lanthanum aluminum germanide (LaAlGe₂) (space group P3̄m1, no. 164) by LDA -> DOS within ~0.4 eV of E_F 0.324 states/eV per atom
intermetallic Zr₃Rh₂AuAl₃ (space group P6̄2m, no. 189), neutral nitrogen interstitial, 27 atoms/cell by r2SCAN (remark: doubtful: the average over energy may be far from the value at the Fermi level itself, and can even change the other way) -> DOS within ~0.4 eV of E_F 0.376 states/eV per atom
rock-salt tantalum carbide (space group Fm3̄m, no. 225), platinum-on-tantalum substitution, sublattice concentration 1/16 by vdW-DF2 -> DOS within ~0.4 eV of E_F 0.363 states/eV per atom
titanium aluminum carbide (Ti₃AlC) (space group Cmcm, no. 63), neutral aluminum vacancy, 30 atoms/cell by HSE06 -> DOS within ~0.4 eV of E_F 0.498 states/eV per atom
zirconium monophosphide (space group R3m, no. 160) by OFR2 -> DOS within ~0.4 eV of E_F 0.288 states/eV per atom
intermetallic Mg₃Ag₂Al₇ (space group R3̄m, no. 166), silicon-on-aluminum substitution (7-fold site), sublattice concentration 1/28 by r2SCAN (remark: doubtful) -> DOS within ~0.4 eV of E_F 0.314 states/eV per atom
intermetallic Co₂NiCuAl₄ (space group P4mm, no. 99), iridium-on-cobalt substitution (site 2 of 2), sublattice concentration 1/8 by optB88-vdW -> DOS within ~0.4 eV of E_F 0.384 states/eV per atom, total magnetic moment per cell 0.002 μB, maximum site-projected spin moment 0.003 μB
D019 Ir₃W, indium-on-tungsten substitution, sublattice concentration 1/6 by PBEsol -> DOS within ~0.4 eV of E_F 0.454 states/eV per atom
intermetallic PtAu₃ (space group C2/m, no. 12), neutral hydrogen interstitial, 32 atoms/cell by HSE06 -> DOS within ~0.4 eV of E_F 0.202 states/eV per atom
intermetallic Hf₂IrAl₃ (space group R3̄m, no. 166), neutral hafnium on the aluminum site, 24 atoms/cell by PBEsol -> DOS within ~0.4 eV of E_F 0.718 states/eV per atom
Hf3CSb (space group Cmcm), O substituting for C, 1 in 6 by rMS-RPBEl -> DOS within ~0.4 eV of E_F 0.389 states/eV per atom
tantalum tungsten vanadium carbide (Ta₂WV₃C₆) (space group C2/m, no. 12), neutral tantalum on the vanadium site (site 2 of 2), 24 atoms/cell by HSEsol -> DOS within ~0.4 eV of E_F 0.309 states/eV per atom
zirconium copper sulfide (Zr₂CuS₄) (space group I4₁/amd, no. 141), cadmium-on-copper substitution, sublattice concentration 1/4 by r2SCAN -> DOS within ~0.4 eV of E_F 0.400 states/eV per atom
TaW8Mo3 (space group C2/m), neutral W-on-Mo antisite (next to 1 Mo and 7 W), 36-atom cell by r2SCAN -> DOS within ~0.4 eV of E_F 0.437 states/eV per atom
intermetallic Ru₆NiAl₇ (space group R3̄, no. 148), germanium-on-aluminum substitution (next to 1 Ni and 7 Ru), sublattice concentration 1/14 by HSE03 -> DOS within ~0.4 eV of E_F 0.371 states/eV per atom
NbVSb4 (space group Cm), Ta substituting for Nb, 1 in 6 by PBEsol -> DOS within ~0.4 eV of E_F 0.353 states/eV per atom
intermetallic Ta₃Nb₂Au (space group P4/mmm, no. 123), neutral niobium on the tantalum site (next to 4 Au, 4 Nb and 6 Ta), 24 atoms/cell by HISS -> DOS within ~0.4 eV of E_F 0.768 states/eV per atom
intermetallic ScTi₂Co₃ (space group P4/mmm, no. 123), neutral cobalt on the titanium site, 24 atoms/cell by LDA -> DOS within ~0.4 eV of E_F 1.160 states/eV per atom, spin polarization P close to the Fermi level -11.76 %, total magnetic moment per cell 2.613 μB, maximum site-projected spin moment 1.313 μB
hafnium disilicide (space group C2/c, no. 15) by mBEEF -> DOS within ~0.4 eV of E_F 0.231 states/eV per atom
FeSi-type AlPd, nickel-on-palladium substitution, sublattice concentration 1/16 by r2SCAN -> DOS within ~0.4 eV of E_F 0.268 states/eV per atom
Li2NbOsO6 (space group R-3) by vdW-DF-C09 (remark: not the ground state) -> DOS within ~0.4 eV of E_F 0.468 states/eV per atom, spin polarization P close to the Fermi level 12.73 %, maximum site-projected spin moment 0.772 μB
copper germanide (Cu₅Ge) (space group Cmmm, no. 65), neutral copper on the germanium site, 36 atoms/cell by PBEsol -> DOS within ~0.4 eV of E_F 0.323 states/eV per atom
CoAg4Al3 (space group Pmm2), Pd substituting for Co, 1 in 4 by PBEsol -> DOS within ~0.4 eV of E_F 0.423 states/eV per atom
La2Pd4GaAs3 (space group C222), Au substituting for Pd (site 3 of 3), 1 in 12 by MS-PBEl -> DOS within ~0.4 eV of E_F 0.435 states/eV per atom